Within G0W0@ωB97X-D3(BJ)//ωB97X-D3(BJ), gaseous GaI (name: gallium monoiodide) is found to have an E_B of occupied level 1 (numbered from the HOMO, degenerate levels grouped) of 9.1 eV.
gaseous AlO2 (name: aluminium dioxide) was studied in G0W0@ωB97X-D3(BJ)//ωB97X-D3(BJ) (remark: not checked against measurements), where its E_B of occupied level 1 (numbered from the HOMO, degenerate levels grouped) equals 10.4 eV, its E_B of occupied level 2 (numbered from the HOMO, degenerate levels grouped) equals 10.6 eV, its E_B of occupied level 3 (numbered from the HOMO, degenerate levels grouped) equals 11.7 eV, its E_B of occupied level 4 (numbered from the HOMO, degenerate levels grouped) equals 13.7 eV, its E_B of occupied level 5 (numbered from the HOMO, degenerate levels grouped) equals 14.6 eV and its E_B of occupied level 6 (numbered from the HOMO, degenerate levels grouped) equals 15.2 eV.
Within G0W0@ωB97X-D3(BJ)//ωB97X-D3(BJ), gaseous MgH(NH2) (name: amidohydridomagnesium) is found to have an E_B of occupied level 1 (numbered from the HOMO, degenerate levels grouped) of 8.9 eV.
gaseous MoMeF3 (name: trifluoro(methyl)molybdenum) was studied in G0W0@ωB97X-D3(BJ)//ωB97X-D3(BJ) (remark: not checked against measurements), where its E_B of occupied level 1 (numbered from the HOMO, degenerate levels grouped) equals 9.3 eV, its E_B of occupied level 2 (numbered from the HOMO, degenerate levels grouped) equals 11.4 eV, its E_B of occupied level 3 (numbered from the HOMO, degenerate levels grouped) equals 11.7 eV, its E_B of occupied level 4 (numbered from the HOMO, degenerate levels grouped) equals 14.5 eV, its E_B of occupied level 5 (numbered from the HOMO, degenerate levels grouped) equals 15.0 eV and its E_B of occupied level 6 (numbered from the HOMO, degenerate levels grouped) equals 15.2 eV.
gaseous GeMe4 (name: tetramethylgermane) was studied in G0W0@ωB97X-D3(BJ)//ωB97X-D3(BJ), where its E_B of occupied level 1 (numbered from the HOMO, degenerate levels grouped) equals 10.5 eV, its E_B of occupied level 2 (numbered from the HOMO, degenerate levels grouped) equals 13.6 eV, its E_B of occupied level 3 (numbered from the HOMO, degenerate levels grouped) equals 14.0 eV, its E_B of occupied level 4 (numbered from the HOMO, degenerate levels grouped) equals 14.4 eV and its E_B of occupied level 5 (numbered from the HOMO, degenerate levels grouped) equals 16.0 eV.
gaseous BH3(thf) (name: trihydrido(tetrahydrofuran)boron) was studied in G0W0@ωB97X-D3(BJ)//ωB97X-D3(BJ), where its E_B of occupied level 1 (numbered from the HOMO, degenerate levels grouped) equals 10.6 eV, its E_B of occupied level 2 (numbered from the HOMO, degenerate levels grouped) equals 10.8 eV, its E_B of occupied level 3 (numbered from the HOMO, degenerate levels grouped) equals 12.1 eV, its E_B of occupied level 4 (numbered from the HOMO, degenerate levels grouped) equals 12.9 eV, its E_B of occupied level 5 (numbered from the HOMO, degenerate levels grouped) equals 13.3 eV and its E_B of occupied level 6 (numbered from the HOMO, degenerate levels grouped) equals 13.6 eV.
Within G0W0@ωB97X-D3(BJ)//ωB97X-D3(BJ), gaseous Pd(OH)(hfac) (name: (hexafluoroacetylacetonato)(hydroxo)palladium) (remark: not checked against measurements) is found to have an E_B of occupied level 1 (numbered from the HOMO, degenerate levels grouped) of 9.6 eV, an E_B of occupied level 2 (numbered from the HOMO, degenerate levels grouped) of 10.5 eV, an E_B of occupied level 3 (numbered from the HOMO, degenerate levels grouped) of 10.5 eV, an E_B of occupied level 4 (numbered from the HOMO, degenerate levels grouped) of 11.0 eV, an E_B of occupied level 5 (numbered from the HOMO, degenerate levels grouped) of 11.3 eV and an E_B of occupied level 6 (numbered from the HOMO, degenerate levels grouped) of 11.9 eV.
gaseous AlCl(OSiMe3) (name: chloro(trimethylsiloxo)aluminium) was studied in G0W0@ωB97X-D3(BJ)//ωB97X-D3(BJ) (remark: not checked against measurements), where its E_B of occupied level 1 (numbered from the HOMO, degenerate levels grouped) equals 8.8 eV, its E_B of occupied level 2 (numbered from the HOMO, degenerate levels grouped) equals 10.6 eV, its E_B of occupied level 3 (numbered from the HOMO, degenerate levels grouped) equals 12.0 eV, its E_B of occupied level 4 (numbered from the HOMO, degenerate levels grouped) equals 12.7 eV, its E_B of occupied level 5 (numbered from the HOMO, degenerate levels grouped) equals 13.3 eV and its E_B of occupied level 6 (numbered from the HOMO, degenerate levels grouped) equals 13.7 eV.